Simulation summary

Compound, Symmetry, Method, Remark, Energy of formation [eV per atom], expt.
ScCdPd4, F-43m, r²SCAN, -, -0.56, -
Sc3In2N5, R-3m, optB88-vdW, doubtful: it includes the strain energy of another functional's geometry, -1.21, -
Ga3Al2P3Sb2, R3m, PET-OMAD-S (machine-learned potential), -, -0.26, -
ZnPt2In, Cmcm, HSE06, -, -0.63, -
TaNiP, P-6m2, RPA@r2SCAN, -, -0.66, -
Cd2O4Si, #122, r²SCAN, -, -2.04, -
TaNbVSi6, P2, r2SCAN+SOC, -, -0.46, -
NbVRh4Sn2 intermetallic, #65, HSE06, not the ground state, -0.76, -
DyCu3Ga2 intermetallic, #191, MACE-MPA-0 (machine-learned potential), -, -0.32, -
Pb3Hf2TiO9, P3m1, MS0, doubtful: it includes the strain energy of another functional's geometry, -2.59, -
gamma′-Ni3Ti, -, GGA-PBEsol, -, -0.50, "Ni3Ti (D024, P63/mmc): formation enthalpy -140 kJ/mol"
Mg2Hg2RhNi intermetallic, #5, PET-OMat-S (machine-learned potential), -, -0.19, -